When the (10-11) surface of Ta6Ni7 (space group R-3m) (4.1 Å film) is calculated with HISS, the work function φ is 4.13 eV. We ran PBEsol on Fe2Ir5Rh5 (space group P-1, no. 2) (remark: not the ground state) and found that its N(E) within ~0.4 eV of E_F is 1.147 states/eV per atom, its spin polarization ratio near the Fermi energy is 4.23 % and its maximum local spin moment is 2.417 μ_B.